r²SCAN+rVV10 with HSE06 band edges gives Cmc21 BaMgF4(010) covered by P-4m2 InGaAs2(100) [zincblende (110)] a VBO (InGaAs2 relative to BaMgF4) of 6.16 eV and a CBO (InGaAs2 relative to BaMgF4) of -2.74 eV.
r²SCAN+rVV10 gives Au(111) bonded to LaInO3(100) (remark: this method failed a lab check: a work of adhesion's change between two substrates) an ideal work of separation (W_sep) of 0.960 J/m², an adhesion work (no more than twice the surface energy of the metal) of 0.964 J/m² and an angle of contact of 102 degrees.